DFT results

Sb at the Σ9 (114)[1-10] symmetric tilt grain boundary in bcc Mo, substituting on the most compressed Mo site, one solute atom per 0.84 nm² by r²SCAN (remark: this method missed its lab check) -> segregation energy relative to a substitutional site in bulk Mo (negative = favorable segregation) -0.75 eV